According to vdW-DF2, Sr substituting for Y (site 2 of 3) in LaY5N6 in C2/m (1 in 20) (remark: doubtful: it includes the strain energy of another functional's geometry) has a substitution energy E$_{sub}$ of 2.79 eV.
According to PET-OMat-S (machine-learned potential), selenium substituting for bromine (Se$_{Br}$) in ScIBr in P2$_{1}$/m (1 in 8) (remark: doubtful: it includes the strain energy of another functional's geometry) has a substitution energy E$_{sub}$ of -0.44 eV.
At the GGA-PBEsol level, zinc substituting for phosphorus (Zn$_{P}$) in ordered PuAs$_{0.75}$P$_{0.25}$ in Pm$\bar{3}$m (1 in 4) shows a substitution energy E$_{sub}$ of 3.09 eV.
At the r²SCAN+SOC level, Y substituting for Sc (site 1 of 2) in Sc2GaAl3N6 in P4mm (1 in 8) shows a substitution energy E$_{sub}$ of 1.99 eV.
At the PET-MAD-S 1.6 (machine-learned potential) level, zirconium substituting for scandium (Zr$_{Sc}$) in AgPt$_{2}$Sc in I4/mmm (1 in 8) shows a substitution energy E$_{sub}$ of 0.18 eV.
At the GGA-PBEsol level, indium substituting for aluminum (In$_{Al}$) (site 2 of 3) in Al$_{5}$TaTi$_{4}$ in P4/mmm (1 in 20) shows a substitution energy E$_{sub}$ of 0.68 eV.
At the optB88-vdW level, manganese substituting for copper (Mn$_{Cu}$) (site 1 of 3) in Sn$_{5}$Cu$_{6}$Au in P$\bar{6}$m2 (1 in 18) (remark: doubtful: it includes the strain energy of another functional's geometry) shows a substitution energy E$_{sub}$ of 0.36 eV.
According to PET-MAD-S 1.6 (machine-learned potential), Al substituting for Bi in Nb3Bi in Pm-3n (1 in 8) has a substitution energy E$_{sub}$ of -0.95 eV.
According to BEEF-vdW, palladium substituting for platinum (Pd$_{Pt}$) in ZnPtSr in Pnma (1 in 8) (remark: doubtful: it includes the strain energy of another functional's geometry) has a substitution energy E$_{sub}$ of 0.44 eV.
At the r²SCAN level, bismuth substituting for phosphorus (Bi$_{P}$) (site 2 of 2) in ordered NbAs$_{0.5}$P$_{0.5}$ in C2 (1 in 9) shows a substitution energy E$_{sub}$ of 3.57 eV.
According to r²SCAN, magnesium substituting for zinc (Mg$_{Zn}$) in ZnFe$_{4}$Ti in F$\bar{4}$3m (1 in 4) (remark: doubtful) has a substitution energy E$_{sub}$ of 0.11 eV.
According to HSE, arsenic substituting for germanium (As$_{Ge}$) (4-fold site) in ZnRh$_{4}$La$_{2}$Ge$_{3}$ in C222 (1 in 9) has a substitution energy E$_{sub}$ of -0.59 eV.
At the HSE level, hydrogen substituting for nitrogen (H$_{N}$) in molybdenum mononitride (MoN) in P3m1 (1 in 18) shows a substitution energy E$_{sub}$ of -0.36 eV.
According to r²SCAN, Mn-site Re (Re_Mn) in BaMnP2Rh in I-4m2 (substitution level 1/5) has a substitution energy E$_{sub}$ of -0.16 eV.
At the r²SCAN level, beryllium substituting for silicon (Be$_{Si}$) in Ti$_{3}$C$_{2}$Si MAX phase (1 in 8) shows a substitution energy E$_{sub}$ of 1.31 eV.
At the GGA-PBEsol level, copper substituting for gold (Cu$_{Au}$) in Au$_{2}$Pt$_{3}$ in P$\bar{3}$m1 (1 in 14) shows a substitution energy E$_{sub}$ of -0.45 eV.
At the r²SCAN level, boron substituting for nitrogen (B$_{N}$) in AgCoBa$_{2}$N in P4/mmm (1 in 6) shows a substitution energy E$_{sub}$ of 2.76 eV.
According to SevenNet-0 (machine-learned potential), a tellurium substitutional (Te$_{Si}$) in lonsdaleite silicon (1 in 72) has a substitution energy E$_{sub}$ of 0.12 eV.
According to r²SCAN+SOC, Hf substituting for Zr in Zr4RhGe in I422 (1 in 16) (remark: doubtful: it includes the strain energy of another functional's geometry) has a substitution energy E$_{sub}$ of 0.09 eV.
At the PET-OMat-S (machine-learned potential) level, Nb substituting for In in rock-salt InSe in Fm-3m (1 in 16) shows a substitution energy E$_{sub}$ of -0.03 eV.
At the r²SCAN level, cadmium substituting for aluminum (Cd$_{Al}$) (next to 5 Al, 4 Ni, 4 Ru and 1 Ti) in Al$_{2}$NiRu$_{2}$Ti in P4mm (1 in 8) shows a substitution energy E$_{sub}$ of 2.16 eV.
At the GGA-PBEsol level, Nb substituting for Ni in wolframite-type NiMoO4 in P2/c (1 in 4) (remark: not the ground state) shows a substitution energy E$_{sub}$ of -4.38 eV.
At the r²SCAN level, Sn substituting for Si in Cr4Al13Si4 in I-4m2 (1 in 8) (remark: doubtful) shows a substitution energy E$_{sub}$ of 1.54 eV.
At the r²SCAN level, palladium substituting for titanium (Pd$_{Ti}$) (site 1 of 2) in Ti$_{3}$La$_{4}$O$_{12}$ in R$\bar{3}$ (1 in 6) shows a substitution energy E$_{sub}$ of 8.88 eV.
At the r²SCAN+SOC level, Pb substituting for Mo (next to 4 Nb and 4 Ta) in TaNb3Mo4 in Pmmm (1 in 16) shows a substitution energy E$_{sub}$ of 1.62 eV.
According to HSE, Mg substituting for In (site 5 of 7) in In7P6Sb in Cm (1 in 21) has a substitution energy E$_{sub}$ of -0.29 eV.
At the MACE-MPA-0+D3(BJ) (machine-learned potential) level, gallium substituting for platinum (Ga$_{Pt}$) in PtZr$_{2}$S$_{6}$ in P$\bar{3}$m1 (1 in 4) shows a substitution energy E$_{sub}$ of -0.23 eV.
According to r²SCAN+rVV10, lithium substituting for manganese (Li$_{Mn}$) in orthorhombic Al$_{6}$Mn (1 in 4) has a substitution energy E$_{sub}$ of 1.66 eV.
According to SevenNet-0 (machine-learned potential), tantalum substituting for germanium (Ta$_{Ge}$) in rutile germania in P4$_{2}$/mnm (1 in 16) has a substitution energy E$_{sub}$ of -3.25 eV.
At the r²SCAN+D3(BJ)-ATM level, vanadium substituting for tungsten (next to 5 S and 1 Te) in W$_{3}$S$_{4}$Te$_{2}$ in Cm (1 in 9) shows a substitution energy E$_{sub}$ of -0.42 eV.
According to GGA-PBEsol, chromium substituting for gallium (Cr$_{Ga}$) in rhombohedral lanthanum gallate (1 in 8) has a substitution energy E$_{sub}$ of -0.31 eV.
At the GGA-PBEsol level, germanium substituting for aluminum (Ge$_{Al}$) in Al$_{2}$YLa in P4/mmm (1 in 16) shows a substitution energy E$_{sub}$ of -0.65 eV.